Simulation summary

InGaZnO4, primary knock-on oxygen atom, layered, Ga/Zn-ordered structure, axes b < a < c, bonded to 3 In and 1 Zn, 182-atom cell at 0 K, kicked about 3° off [100], 60° from pointing at a bonded neighbour, on a line that passes 0.9 Å from the In atom 3.9 Å ahead, one trajectory after a recoil of 14.3 eV by DFT-r2SCAN (remark: not checked against measurements; may depend on the k-points and the cell's size) → maximum potential energy along the trajectory relative to the perfect crystal 11.27 eV
WS2, recoiling S atom, 2H polytype, bonded to 3 W, 150-atom cell at 0 K, at r2SCAN+rVV10's lattice, kicked about 3° off [10-10], 65° from pointing at a bonded neighbour, on a line that passes 1.4 Å from the W atom 3.7 Å ahead, one trajectory after a recoil of 24.8 eV by r²SCAN molecular dynamics (remark: may be off, as a trajectory didn't conserve energy well) → potential energy increase ΔU with respect to the ideal lattice after 3.7 fs 1.13 eV, potential energy increase ΔU with respect to the ideal lattice after 5.6 fs 2.33 eV, potential energy increase ΔU with respect to the ideal lattice after 8.55 fs 4.58 eV, potential energy increase ΔU with respect to the ideal lattice after 11.68 fs 7.04 eV, potential energy increase ΔU with respect to the ideal lattice after 17.4 fs 10.59 eV, potential energy increase ΔU with respect to the ideal lattice after 27.4 fs 12.51 eV
Al2O3, primary knock-on aluminum atom, corundum structure, bonded to 6 O, 190-atom cell at 0 K, kicked along [0.22 -0.47 0.25 1], 41° from pointing at a bonded neighbour, on a line that passes 0.7 Å from the Al atom 2.6 Å ahead, one trajectory after a recoil of 39.1 eV by DFT-r2SCAN (remark: not checked against measurements) → maximum potential energy along the trajectory relative to the perfect crystal 25.54 eV
InP (F-43m), primary knock-on indium atom, bonded to 4 P, 144-atom cell at 0 K, kicked along [-1 -0.72 0.65], 11° from pointing at a bonded neighbour, on a line that passes 0.5 Å from the P atom 2.5 Å ahead, one trajectory after a recoil of 17.2 eV by r²SCAN molecular dynamics → potential energy increase ΔU with respect to the ideal lattice after 834.49 fs 10.60 eV
WSe2, primary knock-on tungsten atom, 2H polytype, bonded to 6 Se, 150-atom cell at 0 K, at r2SCAN+rVV10's lattice, kicked about 3° off [0001], 48° from pointing at a bonded neighbour, on a line that passes 0.2 Å from the Se atom 4.9 Å ahead, one trajectory after a recoil of 17.2 eV by r²SCAN molecular dynamics → potential energy increase ΔU with respect to the ideal lattice after 10.65 fs 2.44 eV, potential energy increase ΔU with respect to the ideal lattice after 13.51 fs 3.66 eV, potential energy increase ΔU with respect to the ideal lattice after 19.72 fs 6.12 eV, potential energy increase ΔU with respect to the ideal lattice after 31.16 fs 7.63 eV, potential energy increase ΔU with respect to the ideal lattice after 45.78 fs 8.14 eV, potential energy increase ΔU with respect to the ideal lattice after 67.23 fs 12.37 eV
AlSb (F-43m), primary knock-on antimony atom, bonded to 4 Al, 144-atom cell at 0 K, kicked along [0.32 -0.48 1], 26° from pointing at a bonded neighbour, on a line that passes 1.2 Å from the Al atom 2.4 Å ahead, one trajectory after a recoil of 14.3 eV by DFT-r2SCAN (remark: not checked against measurements) → maximum potential energy along the trajectory relative to the perfect crystal 11.66 eV
BN, primary knock-on boron atom, hexagonal BN structure, bonded to 3 N, 192-atom cell at 0 K, at r2SCAN+rVV10's lattice, kicked along [-0.46 -0.54 1 -0.4], 46° from pointing at a bonded neighbour, on a line that passes 1.0 Å from the N atom 1.0 Å ahead, one trajectory after a recoil of 24.8 eV by r²SCAN molecular dynamics → potential energy increase ΔU with respect to the ideal lattice after 23.2 fs 19.82 eV, potential energy increase ΔU with respect to the ideal lattice after 35.21 fs 19.43 eV, potential energy increase ΔU with respect to the ideal lattice after 51.33 fs 19.16 eV, potential energy increase ΔU with respect to the ideal lattice after 77 fs 18.51 eV, potential energy increase ΔU with respect to the ideal lattice after 116.49 fs 17.77 eV, potential energy increase ΔU with respect to the ideal lattice after 173.3 fs 16.85 eV
Si2N2O, primary knock-on nitrogen atom, sinoite structure, axes c < b < a, bonded to 3 Si, 200-atom cell at 0 K, kicked along [-0.82 0.89 1], 38° from pointing at a bonded neighbour, on a line that passes 1.0 Å from the O atom 2.5 Å ahead, one trajectory after a recoil of 20.6 eV by DFT-r2SCAN (remark: not checked against measurements) → maximum potential energy along the trajectory relative to the perfect crystal 17.19 eV
MoS2, recoiling Mo atom, 2H polytype, bonded to 6 S, 150-atom cell at 0 K, at r2SCAN+rVV10's lattice, kicked along [-0.32 1 -0.68 -0.47], 16° from pointing at a bonded neighbour, on a line that passes 0.7 Å from the S atom 2.3 Å ahead, one trajectory after a recoil of 22.6 eV by HSE06 on r²SCAN geometries (remark: not checked against measurements) → maximum potential energy along the trajectory relative to the perfect crystal 19.72 eV
ordered In0.5Ga0.5As, primary knock-on gallium atom, CuAu-ordered zinc blende structure, bonded to 4 As, 144-atom cell at 0 K, kicked along [-0.75 1 0.93], 65° from pointing at a bonded neighbour, on a line that passes 2.0 Å from the In atom 3.6 Å ahead, one trajectory after a recoil of 8.29 eV by r²SCAN molecular dynamics → potential energy increase ΔU with respect to the ideal lattice after 58.42 fs 4.56 eV, potential energy increase ΔU with respect to the ideal lattice after 89.14 fs 5.75 eV, potential energy increase ΔU with respect to the ideal lattice after 135.65 fs 5.74 eV, potential energy increase ΔU with respect to the ideal lattice after 195.65 fs 6.87 eV, potential energy increase ΔU with respect to the ideal lattice after 293.15 fs 6.21 eV, potential energy increase ΔU with respect to the ideal lattice after 435.65 fs 6.06 eV
Si3N4, primary knock-on nitrogen atom, β-Si3N4 structure, on a threefold axis, bonded to 3 Si, 182-atom cell at 0 K, kicked about 3° off [10-10], 6° from pointing at a bonded neighbour, on a line that passes 0.2 Å from the Si atom 1.7 Å ahead, one trajectory after a recoil of 46.9 eV by HSE06 on r²SCAN geometries (remark: not checked against measurements) → maximum potential energy along the trajectory relative to the perfect crystal 37.44 eV
GaSb (F-43m), primary knock-on antimony atom, bonded to 4 Ga, 144-atom cell at 0 K, kicked along [0.17 -1 0.01], 48° from pointing at a bonded neighbour, on a line that passes 1.8 Å from the Ga atom 4.8 Å ahead, one trajectory after a recoil of 15.7 eV by DFT-r2SCAN (remark: not checked against measurements) → maximum potential energy along the trajectory relative to the perfect crystal 13.07 eV